amorphous gallium zinc oxide with an atomic Ga:Zn ratio of 1:5, Ga atom (bonded to 4 O; 3.25 Å from the defect) at interstitial H (charge -1; as H on metal; nearest metals Zn at 1.6 Å, Zn at 1.7 Å, Zn at 2.8 Å, Zn at 3.1 Å and Zn at 3.2 Å); LAK on r2SCAN geometries (remark: such values missed their lab check; a learned potential made the glass; usually not the lowest form at this charge; includes a lasting rearrangement of the glass); ⁷¹Ga quadrupole coupling C_Q (eQV_zz/h) -13.5 MHz
Q³ α-cristobalite SiO₂(101) surface (4.9 SiOH nm⁻²), band of the rock of CH3 bonded to Si (mixed with the antisymmetric Si-C stretch of CH3 bonded to Si; the 2nd highest in wavenumber of 3 such; 2 modes per cell) at the reacting site before the step O-SiMe3* + WF6 → O-WF5* + SiMe3F (earlier: SiMe3(NMe2) binds at O-H and loses NMe2 as HNMe2), in-plane cell area of 1.6 nm²; r2SCAN+rVV10 (remark: not checked against measurements); out-of-plane IR intensity per cell 0.3 km/mol
hydroxylated hexagonal La2O3(0001), with 10.0 OH per nm², reaction O-H* + Ta(NMe2)5 → O-Ta(NMe2)4* + HNMe2 (first ligand exchange), 1.20 nm² cell; ωB97M-V//r2SCAN+rVV10 (remark: not checked against measurements); precursor-state adsorption energy before reaction (negative = bound) -1.36 eV; reaction energy from separated reactants to separated products -1.74 eV; reaction energy at the most stable site found, from separated reactants to separated products -1.89 eV; reaction energy from separated reactants to adsorbed products, before desorption -2.11 eV; E_des of the gaseous product 0.37 eV
amorphous indium gallium zinc oxide with an atomic ratio of In:Ga:Zn = 1:3:6, O atom (bonded to 1 In, 1 Ga and 2 Zn; 3.89 Å from the defect) at an O vacancy with one H 3.6 Å away (charge -1; as H on metal; the missing O was bonded to 4 Zn; the metals nearest to the vacant site are Zn at 1.6 Å, In at 1.6 Å, Zn at 1.9 Å, Zn at 3.3 Å and Zn at 3.5 Å); r²SCAN (remark: not checked against measurements; a learned potential made the glass; metals trap two of the electrons, and in HSE06 such forms are almost never as stable as charge +1; without the cell's charged background, about 0.2 eV higher per unit of positive charge; with the core hole its sign may differ); initial-state O 1s core-level binding energy shift relative to the O average in the defect-free film 0.11 eV; initial-state O 1s core-level binding energy shift relative to the same atom in the defect-free structure -0.19 eV
surface decomposition of HCN* to CN* + H* on the Al termination of Ni₂Al₃(10-11); harmonic transition-state theory on optB88-vdW//rev-vdW-DF2 (remark: the same calculation in rev-vdW-DF2 missed its lab check on barriers); log10 k_fwd (s⁻¹) at 200 °C -0.2; log10 k_fwd (s⁻¹) at 300 °C 2.2; log10 k_fwd (s⁻¹) at 400 °C 3.9; base-10 logarithm of the per-site reverse rate constant in s⁻¹ at 300 °C and unit coverages 4.8; log10 of the reactive sticking coefficient at 300 °C 0.0
the sublimation Cu3(C9H15N2)3(s) → Cu3(C9H15N2)3(g) (C9H15N2 has SMILES CC(C)c1cc(C(C)C)[n-]n1), molecular crystal, space group P21/c, 4 formula units per primitive cell; r2SCAN+rVV10//rev-vdW-DF2 (remark: the same calculation in rev-vdW-DF2 missed its lab check on differences between like compounds); static-lattice sublimation energy 224.6 kJ/mol; latent heat of sublimation at 298 K, estimated by subtracting 2RT from the static energy 219.6 kJ/mol
GaN (gallium(III) nitride), Zn-for-Ga substitution complexed with a Li-for-Ga substitution (ZnGa–LiGa), charge -1, spin 1, about Cs symmetry, nucleus: Ga with 4 N at 1.90 to 1.95 Å, 1.95 Å from the atom with the most spin, mean of 2 alike; HSE06 (remark: the isotropic part lacks core polarization); ⁶⁹Ga principal hyperfine coupling constant (smallest in magnitude) -49.2 MHz; ⁶⁹Ga A-tensor eigenvalue of intermediate magnitude -50.6 MHz; principal value of A(⁶⁹Ga) with the greatest magnitude -51.2 MHz
perovskite SrTiO3 with 2 Er for Ti and 1 O vacancy in 8 formula units, lowest arrangement found, stress-free, space group P1, pseudocubic axes a ≤ b ≤ c, single domain at 0 K and fixed strain; LDA (remark: the same calculation in r2SCAN+rVV10 missed its lab check; the cell is polar, so this may be a frozen ferroelectric's response; omits the quantum motion that keeps real SrTiO3 non-polar); lowest eigenvalue of ε(0) 25.6; second-largest principal static dielectric constant 35.4; largest eigenvalue of the static dielectric tensor 48.5